First-principles data

When In2SiTe5 (space group Cmc21) is calculated with r²SCAN+rVV10, the density ρ is 5.38 g/cm^3, the energy relative to competing phases is 46 meV per atom and the cohesive energy Ec is 3.10 eV atom⁻¹.

We ran r2SCAN on tetragonal Zr₂TaW₂C₃ (space group #139) and found that its density ρ is 11.85 g/cm^3, its energy relative to competing phases is 45 meV per atom, its cohesive energy Ec is 7.92 eV atom⁻¹ and its density of states at the Fermi energy is 0.32 per eV per atom.

We ran r2SCAN on rhombohedral ScIn₃O₃ (space group #148) and found that its density ρ is 5.30 g/cm^3, its energy relative to competing phases is 173 meV per atom, its cohesive energy Ec is 4.69 eV atom⁻¹ and its density of states at the Fermi energy is 0.10 per eV per atom.

We ran r²SCAN+rVV10 on triclinic MnGeS₃ (space group #2) and found that its density ρ is 3.45 g/cm^3 and its cohesive energy Ec is 3.99 eV atom⁻¹.

We ran r²SCAN+U+rVV10 on orthorhombic MoF₆ (space group #62) and found that its density ρ is 3.72 g/cm^3 and its energy relative to competing phases is -317 meV per atom. Experimentally, MoF6 (Pnma) has a density of 3.27 g/cm³ (orthorhombic, 237 K).

When orthorhombic Fe₃RhO₆ (space group #33) is calculated with r²SCAN+U, the density ρ is 5.64 g/cm^3 and the energy relative to competing phases is 33 meV per atom.

We ran r²SCAN+rVV10 on monoclinic Y₂C₃Sb (space group #12) and found that its density ρ is 5.14 g/cm^3, its energy relative to competing phases is 264 meV per atom, its cohesive energy Ec is 6.19 eV atom⁻¹ and its density of states at the Fermi energy is 0.21 per eV per atom.

We ran r²SCAN+rVV10 on α-Bi2O3 (space group P21/c) and found that its density ρ is 9.52 g/cm^3 and its cohesive energy Ec is 4.07 eV atom⁻¹. Experimentally, it has a density of 9.4 g/cm³ (α, X-ray density) and a cohesive energy of 1735.6 kJ/mol (298 K, enthalpy of atomisation at 298.15 K).

We ran r²SCAN+rVV10 on triclinic Au₂(O₂)F₆ (space group #2) and found that its density ρ is 6.44 g/cm^3, its energy relative to competing phases is -4 meV per atom and its cohesive energy Ec is 2.80 eV atom⁻¹.

We ran r²SCAN+U on rhombohedral MgIn₂GeO₆ (space group #146) and found that its density ρ is 6.29 g/cm^3.

When hexagonal WBe₂C₂ (space group #194) is calculated with r2SCAN, the density ρ is 9.26 g/cm^3, the energy relative to competing phases is 11 meV per atom, the cohesive energy Ec is 6.39 eV atom⁻¹ and the density of states at the Fermi energy is 0.06 per eV per atom.

When rhombohedral Cr₂Cu₅Ga₃ (space group #160) is calculated with r2SCAN, the density ρ is 7.77 g/cm^3, the energy relative to competing phases is 97 meV per atom, the cohesive energy Ec is 3.51 eV atom⁻¹ and the density of states at the Fermi energy is 0.28 per eV per atom.

We ran r2SCAN on ScMn2Si (space group C2) and found that its density ρ is 4.94 g/cm^3, its energy relative to competing phases is 115 meV per atom, its cohesive energy Ec is 4.18 eV atom⁻¹ and its density of states at the Fermi energy is 0.67 per eV per atom.

When GeMo2N4 (space group Pmn21) is calculated with r2SCAN, the density ρ is 7.04 g/cm^3, the energy relative to competing phases is 59 meV per atom, the cohesive energy Ec is 5.27 eV atom⁻¹ and the density of states at the Fermi energy is 0.20 per eV per atom.

We ran r2SCAN on rhombohedral HfFeCu₂ (space group #160) and found that its density ρ is 10.88 g/cm^3, its energy relative to competing phases is 32 meV per atom, its cohesive energy Ec is 4.86 eV atom⁻¹ and its density of states at the Fermi energy is 0.59 per eV per atom.

We ran r2SCAN on orthorhombic Sr₅GeP₂ (space group #62) and found that its density ρ is 3.75 g/cm^3, its energy relative to competing phases is 40 meV per atom and its cohesive energy Ec is 3.44 eV atom⁻¹.

We ran r²SCAN+U+rVV10 on orthorhombic NiSb₃O₆ (space group #55) and found that its density ρ is 5.55 g/cm^3 and its energy relative to competing phases is 42 meV per atom.

When Co3Ni3Cu (space group R-3m) is calculated with r2SCAN, the density ρ is 9.15 g/cm^3, the energy relative to competing phases is 72 meV per atom, the cohesive energy Ec is 4.52 eV atom⁻¹ and the density of states at the Fermi energy is 0.90 per eV per atom.

When BeAl2Sn2N4 (space group Pmc21) is calculated with r²SCAN+rVV10, the density ρ is 5.15 g/cm^3, the energy relative to competing phases is 53 meV per atom, the cohesive energy Ec is 5.10 eV atom⁻¹ and the density of states at the Fermi energy is 0.06 per eV per atom.

When triclinic Co₂Sn₁₃ (space group #2) is calculated with r2SCAN, the density ρ is 7.11 g/cm^3, the energy relative to competing phases is 126 meV per atom, the cohesive energy Ec is 3.33 eV atom⁻¹ and the density of states at the Fermi energy is 0.35 per eV per atom.

When Cs3TlI4 (space group R-3m) is calculated with r²SCAN+rVV10, the density ρ is 4.39 g/cm^3, the energy relative to competing phases is 45 meV per atom and the cohesive energy Ec is 2.80 eV atom⁻¹.

When orthorhombic Sc₂GaTiO₆ (space group #57) is calculated with r²SCAN+U, the density ρ is 4.67 g/cm^3 and the energy relative to competing phases is 34 meV per atom.

We ran r2SCAN on Ag2HfGeO5 (space group Pna21) and found that its density ρ is 7.60 g/cm^3, its energy relative to competing phases is 42 meV per atom and its cohesive energy Ec is 5.25 eV atom⁻¹.

We ran r2SCAN on TiMo4Ga2 (space group P-1) and found that its density ρ is 8.92 g/cm^3, its energy relative to competing phases is 47 meV per atom, its cohesive energy Ec is 4.93 eV atom⁻¹ and its density of states at the Fermi energy is 0.55 per eV per atom.

We ran r²SCAN+rVV10 on monoclinic Ta₂O (space group #14) (non-spin-polarized) and found that its density ρ is 14.41 g/cm^3, its cohesive energy Ec is 7.89 eV atom⁻¹ and its density of states at the Fermi energy is 0.656 per eV per atom. When Ta2O (phase not stated) is measured, the density is 15500 kg/m³.

When SnSiP2 (space group P212121) is calculated with r²SCAN+rVV10, the density ρ is 4.13 g/cm^3, the energy relative to competing phases is 126 meV per atom, the cohesive energy Ec is 3.85 eV atom⁻¹ and the density of states at the Fermi energy is 0.08 per eV per atom.

We ran r²SCAN+U on rhombohedral NiMnAl₂O₆ (space group #146) and found that its density ρ is 4.87 g/cm^3 and its energy relative to competing phases is 53 meV per atom.

When monoclinic SmMn₂Ge₂ (space group #11) is calculated with r2SCAN, the density ρ is 7.08 g/cm^3 and the density of states at the Fermi energy is 0.419 per eV per atom.

We ran PBEsol on Heusler Co₂TiAl (space group #225) and found that its density ρ is 6.69 g/cm^3, its energy relative to competing phases is -76 meV per atom and its density of states at the Fermi energy is 0.43 per eV per atom.

When tetragonal FeF₃ (space group #141) is calculated with r²SCAN+U, the density ρ is 3.39 g/cm^3 and the energy relative to competing phases is 156 meV per atom. Experimentally, FeF3 (D0_12, R-3c) has a density of 3.52 g/cm³.

We ran r²SCAN+U on NiHf2O5 (space group P21/c) and found that its density ρ is 9.42 g/cm^3 and its energy relative to competing phases is 65 meV per atom.

We ran r²SCAN+U on tetragonal Ag₂HfVO₅ (space group #129) and found that its density ρ is 7.48 g/cm^3, its energy relative to competing phases is 185 meV per atom and its density of states at the Fermi energy is 0.21 per eV per atom.